We ran TASK on H-decorated Al vacancy near the interface of amorphous Al2O3 on amorphous InGaZnO4 (1.8 Å from interface 1 on the amorphous Al2O3 side) (remark: one site in one model; a metastable level in HSE06; the glass itself may hold the carrier; the passivant doesn't stay bonded at the defect; its depth differs with its charge; the same calculation in HSE06 missed its lab check) and found that its trap energy ET − EV for the 0/-1 transition, with respect to the a-InGaZnO4 valence band is 0.32 eV.
When nitrogen substituting for oxygen together with added fluorine near the amorphous SiO2/amorphous InGaZnO4 interface (3.0 Å from interface 1 on the amorphous InGaZnO4 side) is calculated with HISS (remark: one site in one model; a metastable level in HSE06; includes a wider rearrangement of the stack; an unsure charge correction; its depth differs with its charge; the same calculation in HSE06 missed its lab check), the trap energy ET − EV for the +6/+5 transition, with respect to the a-InGaZnO4 valence band is 2.39 eV and the trap energy ET − EV for the +3/+2 transition, with respect to the a-InGaZnO4 valence band is 2.31 eV.